Compound  Symmetry  Case  Method  Remark  Result
TaZrSe4  C2/c, No. 15  aluminum on the zirconium site (AlZr), 25% Al  PBE+D3(BJ)  -  N(E) within ~0.4 eV of E_F 0.370 states/eV per atom
NaLiAsPN4 (100)  I-4, No. 82  7.4 Å film  revPBE  -  theoretical E_g 0.00 eV
TaGe2  P6222  (0001) surface, 4.5 Å film  r2SCAN meta-GGA  -  N(E) within ~0.2 eV of E_F 0.577 states/eV per atom
Ta5NbN6  Pmm2  neutral N vacancy (site 3 of 4), 24-atom cell  DFT (PBEsol)  -  N(E) within ~0.4 eV of E_F 0.256 states/eV per atom
Cd2SSe  P3m1, No. 156  -  HSE06@PBE  -  theoretical E_g 1.55 eV
NiAl2  Immm, No. 71  -  MACE-MPA-0 (machine-learned potential)  -  average volume per atom 13.3 Å3/atom
SnSi3 (100)  P2/m, No. 10  22.8 Å film, hydrogen-capped  DFT (PBEsol)  -  electron affinity (EA) 4.10 eV
cubic SrTiO3  Pm-3m, No. 221  lanthanum on the strontium site (LaSr), 25% La  PBEsol+U  doubtful: the moment doesn't fit the electron count, so bands are partly filled on this k-mesh  net spin magnetisation per cell 0.689 μB; largest local magnetic moment (spin contribution) 0.170 μB
HfTiO4  I-4m2  V substituting for Ti, 1 in 5  WC  doubtful: it includes the strain energy of another functional's geometry  substitutional energy 2.73 eV
MoB  I41/amd  (110) surface, 6.5 Å film  r2SCAN meta-GGA  -  N(E) within ~0.4 eV of E_F 0.449 states/eV per atom
YSi2NbO8  I-4, No. 82  -  DFT (PBE)  -  unit-cell edge length a 4.770 Å; c-axis length 10.77 Å
NbSeTe  P-3m1, No. 164  2D form, 2 layers  r2SCAN meta-GGA  -  N(E) within ~0.2 eV of E_F 0.937 states/eV per atom
YScInN3  -  (010) film, about 7 Å thick (on the ordered crystal's own axes), with Bi for the outermost Y  vdW-DF-C09  -  electron affinity (EA) 3.10 eV
GeTi2VO8  Cmm2, No. 35  -  HSE03  -  theoretical highest occupied to lowest unoccupied eigenvalue gap 2.340 eV; largest local magnetic moment (spin contribution) 0.970 μB
W5Mo2 (110)  C2/m, No. 12  4.3 Å film  MS2  doubtful: it includes the strain energy of another functional's geometry  surface energy γ 3.68 J/m2
Mg4CdS5  I-4m2  (100) surface, 6.0 Å film  PW91  -  electron affinity (EA) 3.02 eV